Computed values

Ba₂SiGeO₆ (Fm3̄m) was studied in MACE-MPA-0 (machine-learned potential), where its lowest ω_opt(Γ) (< 0 if imaginary) equals -200.5 cm⁻¹.